Calculations on Au substituting for Cu (Au_Cu) in rhombohedral IrCo2CuAl4 (R-3m) (site fraction 1/4) with GGA-PBEsol yield a lattice constant a of 4.128 Å, a lattice constant c of 20.24 Å, a mean distance from the doped site to its 8 nearest neighbours of 2.601 Å and a change in volume per atom of 1.456 %.

With rVV10, we obtain for trigonal GeSc2Sb2Te7 (P3m1) a lattice constant a of 4.276 Å and a lattice constant c of 23.94 Å.

With GGA-PBE, we obtain for Ti substituting for Fe in Li2InFeO4 (F222) (1 in 4) a lattice constant a of 6.010 Å, a lattice constant b of 6.008 Å, a lattice constant c of 9.251 Å, a mean distance from the doped site to its 6 nearest neighbours of 2.016 Å and a change in volume per atom of 0.800 %.

With GGA-PBE, we obtain for Zn substituting for Si (Zn_Si) in MnP-type PdSi (site fraction 1/16) a lattice constant a of 5.667 Å, a lattice constant b of 3.398 Å, a lattice constant c of 6.252 Å, a mean distance from the doped site to its 8 nearest neighbours of 2.650 Å and a change in volume per atom of 0.015 %.